DFT results

Formula & System & Method & Remark & BE(Ga 2p3/2) relative to E_vac of the surface prior to adsorption (single-line experimental calibration) [eV] \\
\hline
beta-Ga2O3 (010) (clean surface) & surface Ga atom (bonded to 5 O, and to O of the adsorbate; 1.6 Å below the adsorbate-free surface's top heavy atom) beside intact adsorbed acetic acid, adsorbate coverage of 0.73 per nm² & HSE06 ΔSCF on r²SCAN+rVV10 geometries & its lab check passed, but had no case like this; the surface is metastable, as it has a lower form; its calibration, in a metal, may not carry over; at best metastable, as a reacted form is lower; a bond of the surface opens & 1123.26 \\